V<sub>9</sub>Ti<sub>2</sub>Re (Cmmm), (010) in-plane biaxial strain of +3%, no out-of-plane cell relaxation by HSE03 => calculated band-gap energy 0.00 eV
CuHf<sub>2</sub>P<sub>3</sub> (P-4m2) by HSE06 hybrid DFT => calculated band-gap energy 0.00 eV
Ga2AlP2As (Imm2) by DFT (PBEsol) => calculated band-gap energy 1.37 eV
TeSe<sub>3</sub>O<sub>8</sub> (Ama2) by HSE06+D3(BJ) => calculated band-gap energy 4.66 eV
Cd<sub>2</sub>SnSiAsSb<sub>3</sub> (P1) by HSE06 hybrid DFT => calculated band-gap energy 0.53 eV
BaGaGe (P-6m2), on the lattice of BaAuGe by HSE06 hybrid DFT => calculated band-gap energy 0.00 eV
two-layer pseudowollastonite (CaSiO3) (C2/c), +1.2% uniaxial strain along [001] by M06-SX => calculated band-gap energy 6.77 eV
Cr2O (P-3m1), on the lattice of V2O by HSE06 hybrid DFT => calculated band-gap energy 0.00 eV
La<sub>2</sub>RhNi<sub>2</sub> (Immm) by r2SCAN+rVV10 => calculated band-gap energy 0.00 eV
vacancy-ordered double perovskite rubidium hexachlorotitanate by DFT (PBEsol) => calculated band-gap energy 2.12 eV
Cs<sub>2</sub>Mg<sub>2</sub>PBi (P4mm) by vdW-DF3-opt1 => calculated band-gap energy 0.69 eV
TlCdBiCl6 (P312) by HSE06 hybrid DFT => calculated band-gap energy 4.54 eV
PbGaAlO<sub>4</sub> (P4/nbm) by HSE06 hybrid DFT => calculated band-gap energy 3.61 eV
nisbite (nickel diantimonide) by mBEEF => calculated band-gap energy 0.00 eV
La2BiSb2 (Immm) by DFT (PBEsol) => calculated band-gap energy 0.00 eV
NbNiAl<sub>2</sub> (Pmmn), in the unit cell of NbNiCu<sub>2</sub> by HSE06 hybrid DFT => calculated band-gap energy 0.00 eV
Sr2TaNbO7 (Cm), -1.5% biaxial strain in the (001) plane by HSE06 hybrid DFT => calculated band-gap energy 5.85 eV
Co<sub>3</sub>NiGeSi<sub>3</sub> (R3) by optB86b-vdW => calculated band-gap energy 0.00 eV
VNbMo<sub>6</sub> (Amm2) by HSE06 hybrid DFT => calculated band-gap energy 0.00 eV
BaMg<sub>2</sub>Sb<sub>2</sub> (Fddd) by HSE06 hybrid DFT => calculated band-gap energy 0.98 eV
SrAu<sub>2</sub>Si<sub>2</sub> (I4/mmm) by HLE17 => calculated band-gap energy 0.00 eV
Fr2AgScBr2Cl4 (I4/mmm) by HSE06 hybrid DFT => calculated band-gap energy 4.41 eV
BaSnWO₆ (P312) by HSE06 hybrid DFT => calculated band-gap energy 3.95 eV
PdAuAgIn (I-4m2), -1.2% (100) biaxial strain by optB86b-vdW => calculated band-gap energy 0.00 eV
Sr<sub>2</sub>CAs<sub>2</sub>ClBr (Cm), -1% uniaxial strain parallel to [010] by HSE06 hybrid DFT => calculated band-gap energy 1.83 eV
Tl<sub>4</sub>SbPBi<sub>2</sub> (I-4) by DFT (PBEsol) => calculated band-gap energy 0.00 eV
AuZn (P4/nmm) by HSEsol => calculated band-gap energy 0.00 eV [experiment: AuZn (CsCl type, Pm-3m): band gap 0 eV (a metal, no gap)]
Cs<sub>2</sub>CdSe<sub>2</sub> (Ibam) by HSE06 hybrid DFT => calculated band-gap energy 2.84 eV
Ti<sub>3</sub>Ga (Pmmn) by DFT (PBEsol) => calculated band-gap energy 0.00 eV
BaIn2PbCl6 (R3), on the lattice of SrIn2PbCl6 by r2SCAN meta-GGA => calculated band-gap energy 3.29 eV
CuGePTe (R3m) by HSE12s => calculated band-gap energy 0.00 eV
ordered In<sub>0.25</sub>Al<sub>0.75</sub>N (P3m1) by HSE06 hybrid DFT => calculated band-gap energy 2.59 eV